NbCoTe2 [P3m1] by r²SCAN+D3(BJ) => calculated band gap 0.56 eV
SrTa2O6 [P-31m], (11-20) surface, 7.9 Å film by r²SCAN+D3(BJ)-ATM => electron affinity 3.12 eV
AlCuEr [P-62m, #189] by PBEsol => lattice constant a 6.937 Å, lattice constant c 3.961 Å, density 7.779 g/cm³, mean distance to the nearest neighbour 2.701 Å, shortest distance between two atoms 2.566 Å [experiment: a = 6.975, c = 4.003 Å (Fe2P type)]
Rh<sub>2</sub>WMg [P4/mmm, #123], tantalum replacing tungsten, 1-in-8 replacement by HSE06 => substitution energy -1.39 eV
Ta<sub>2</sub>CS<sub>2</sub> (tantalum carbosulfide), two-dimensional crystal by r2SCAN => work function 5.49 eV
TaTlSe<sub>3</sub> [Pnma, #62] by HSE06 => calculated smallest direct gap 0.955 eV
B<sub>4</sub>P<sub>2</sub>AsSb [R3m, #160] by HISS => calculated band gap 1.17 eV
MoAg<sub>2</sub>Br<sub>6</sub> [R-3, #148], two-dimensional crystal, 1L nanosheet by r²SCAN+rVV10 => mean distance to the nearest neighbour 2.626 Å, height between the outermost atoms 3.012 Å, lattice constant a 6.852 Å
Sc2CoIn [P4/mmm], (110) surface, 4.5 Å film by r2SCAN => mean distance to the nearest neighbour 2.692 Å, distance between the film's outermost nuclei 2.404 Å, shortest distance between two atoms 2.556 Å
Cu<sub>2</sub>SiSe<sub>3</sub> [Imm2, #44] by r²SCAN+D3(BJ)-ATM => formation energy -0.34 eV/atom
chalcopyrite silver aluminum ditelluride by r²SCAN0 => calculated widest gap near the Fermi level 3.089 eV, calculated gap between filled and empty levels 3.089 eV [experiment: band gap = 2.27 eV]
Te (tellurium) [Pm-3m, #221], antimony at a substitutional site, 1-in-64 replacement by rev-vdW-DF2 => density of states within about 0.4 eV of the Fermi level 0.572 states/eV per atom
AlPd<sub>3</sub> [I4/mcm, #140], (101) surface plane, thickness t = 8.9 Å by PBEsol => density of states within about 0.2 eV of the Fermi level 0.531 states/eV per atom
Sn<sub>3</sub>GeO<sub>8</sub> [C222, #21], neutral missing oxygen atom (site 2 of 3), 36-atom supercell, referenced to the pure elements by r2SCAN => formation energy 4.11 eV
YBr3 [R-3], sheet, 1 layer by rVV10 => ionization potential 7.56 eV
HfCa<sub>2</sub>O<sub>4</sub> [Pbam, #55], (100) surface plane, thickness t = 5.7 Å by r2SCAN => electron affinity 2.94 eV